Simulation summary

Mg2AsN3 (space group Cmc21)
functional: HSE06 hybrid DFT
computed widest band gap in the vicinity of the Fermi level: 4.156 eV
computed E_gap (HOMO-LUMO): 4.156 eV

InAl5 (space group P4/mmm), (110) surface, 6.3 Å film
functional: GAM
surface formation energy: 1.39 J/m^2

SnMoSe4, Br atom occupying a Se lattice site (Br_{Se}) (next to 2 Mo and 1 Sn) in a sheet, substituted fraction x = 1/24
functional: r2SCAN meta-GGA
remark: doubtful: the result may have an error that comes from the set-up or the analysis
average distance from the impurity site to the 3 nearest atoms: 2.859 Å

ScInMnMoO6 (space group R3)
functional: rSCAN
DOS near EF (about ±0.4 eV): 0.290 states/eV per atom
DOS spin polarization near EF: 100 %
highest spin magnetic moment among all atomic sites: 4.386 μ_B

LiZrSe2, film with its surfaces parallel to the (11-20) planes, roughly 11 angstroms thick
functional: DFT (PBEsol)
DOS near EF (about ±0.2 eV): 0.344 states/eV per atom

Zr5AlSn3 (space group P63/mcm), Pb substituting for Al, 1 in 4
functional: r²SCAN+SOC
substitutional energy: 0.65 eV

Ni2CuAg5Al2 (space group Pm)
functional: r2SCAN meta-GGA
cell volume per atom: 15.1 A^3/atom

Ta5Se4 (space group I4/m)
functional: DFT-LDA
DOS near EF (about ±0.4 eV): 0.521 states/eV per atom

Sc5Si3 (space group P63/mcm), W atom occupying a Sc lattice site (W_{Sc}) (15-fold site), substituted fraction x = 1/30
functional: optB88-vdW
DOS near EF (about ±0.4 eV): 0.684 states/eV per atom

Pt2In3 (10-10) (space group P-3m1), slab thickness = 7.9 Å
functional: MACE-MPA-0 (machine-learned potential)
surface formation energy: 0.96 J/m^2

NiAg2Al3 (space group P-6m2), neutral Al self-interstitial (Al_{i}), periodic cell with 24 atoms
functional: rSCAN
DOS near EF (about ±0.4 eV): 0.317 states/eV per atom

CoPtCu (100) (space group I4mm), slab thickness = 4.0 Å
functional: EAM (force field)
surface formation energy: 2.57 J/m^2

CoAl6Si2 (space group P31m), neutral Al-on-Si antisite (Al_{Si}), 27-atom host supercell, chemical potentials taken from the elemental phases
functional: DFT (PBEsol)
energy of formation: 0.49 eV

BaPdS2 (110) (space group Cmcm), slab thickness = 5.7 Å
functional: HSE06 hybrid DFT
average nearest-neighbor distance ⟨dNN⟩: 2.548 Å
slab thickness between the outermost nuclei: 3.724 Å
shortest interatomic contact: 2.350 Å

Ga3AlAs2Sb2 (space group Cmm2)
functional: r2SCAN meta-GGA
a-axis lattice constant: 8.356 Å
unit-cell edge length b: 8.361 Å
lattice parameter c: 5.911 Å

Pb2SeTe (space group C2/m), (010) surface, 11.1 Å film
functional: DFT-LDA
ionization energy: 4.79 eV